orthorhombic Ti₃VSi₄ (space group No. 47); PET-OMat-S (machine-learned potential); energy of formation: -0.47 eV per atom
RbNaZn2P2 (space group P4mm); r²SCAN+D4 (remark: without LO-TO splitting); top optical phonon: 301 cm⁻¹
tetragonal Ba₂CaGaO (space group No. 123); SevenNet-l3i5 (machine-learned potential); volume: 30.1 Å³ per atom
rhombohedral HgIn₄Sb₄S (space group No. 160), +1% uniaxial deformation along [1-100]; HSE06; theoretical band gap: 0.15 eV
Ba3CaSe4 (space group P4/mmm); r²SCAN+D3(BJ)-ATM (remark: without LO-TO splitting); top optical phonon: 194 cm⁻¹
B2AsSb (space group P-4m2), -0.75% uniaxial strain along [001]; HSE06; theoretical smallest direct gap: 1.463 eV
HfSn4S6Se4 (space group P3m1); DSH; theoretical band gap: 1.22 eV
Ruddlesden-Popper Ba₂ZrO₄ (space group No. 139); r2SCAN; lowest optical phonon at the zone centre (negative if imaginary): 82.79 cm⁻¹; mean lattice thermal conductivity at 300 K: 4.014 W/(m K); lattice thermal conductivity across the c axis at 300 K: 4.314 W/(m K); lattice thermal conductivity along the c axis at 300 K: 3.415 W/(m K); mean lattice thermal conductivity at 300 K with a single isotope of each element: 4.031 W/(m K)